PET-MAD-S 1.6 (machine-learned potential) run on SnGeSeTe in R3m, (11-20) face, film 6.3 angstroms in thickness finished: surface energy σ = 0.42 J/m^2
MACE-MPA-0 (machine-learned potential) run on β-Nb2N in P-31m, neutral O interstitial, 27-atom cell, N-rich finished: defect formation enthalpy ΔHf = -1.97 eV
optB88-vdW run on WVS4 in C2/m (remark: doubtful: it includes the strain energy of another functional's geometry) finished: formation energy from the elements = -1.05 eV/atom
GGA-PBEsol run on LiRuIn2 in Fm-3m, neutral Ru vacancy (V(Ru)), supercell size: 32 atoms finished: mean radial shift ⟨Δr⟩ of the defect's first neighbours (negative if inward) = -0.020 Å, largest host-atom relaxation distance = 0.059 Å
GGA-PBE run on Sr2ZrO4 in Pbam finished: volumetric mass density = 5.114 g/cm³, average nearest-neighbor distance = 2.236 Å, a-axis lattice constant = 6.089 Å, lattice parameter b = 10.35 Å, c lattice constant = 3.404 Å, mean Zr–neighbor distance (6 nearest neighbors) = 2.159 Å
r²SCAN run on zirconium, slab cut parallel to the (0001) plane, around 8 Å in thickness finished: WF = 3.36 eV
LDA run on GeSb2Se2Te2 in R3m, nanosheet, layer number N = 1 finished: calculated energy gap = 0.30 eV
GGA-PBEsol run on corundum-type rhodium sesquioxide, (0001) face, film 9.2 angstroms in thickness finished: ionisation energy = 5.01 eV
LDA run on InGaBi2 in P-4m2 finished: a-axis lattice constant = 4.754 Å, c lattice constant = 4.740 Å
GGA-PBEsol run on Ba2LaTaO6 in C2/m, (010) face, film 6.1 angstroms in thickness finished: surface energy σ = 0.98 J/m^2
GGA-PBE run on hafnium orthosilicate in F-43m, (110) face, film 11.7 angstroms in thickness finished: electron affinity (EA) = 4.58 eV
GGA-PBEsol run on PtNiCu2 in Cm, (010) surface, 5.3 Å film finished: average nearest-neighbor distance = 2.448 Å, z_max − z_min of the slab's atomic positions = 3.834 Å, smallest interatomic separation = 2.434 Å
HSE run on BN in P-6m2, sheet, 2 layers (remark: doubtful) finished: electron affinity (EA) = 0.97 eV; vs observed: BN (cubic, F-43m): electron affinity -0.3 eV
r²SCAN run on W3Mo2 in Fmmm finished: formation energy from the elements = 0.00 eV/atom
GGA-PBE run on MgPtO2 in R-3m, (11-20) face, film 8.9 angstroms in thickness finished: density of states within about 0.2 eV of the Fermi energy = 1.122 states/eV per atom
LDA run on In3P2As in Imm2, (010) face, film 18.9 angstroms in thickness finished: ionisation energy = 5.19 eV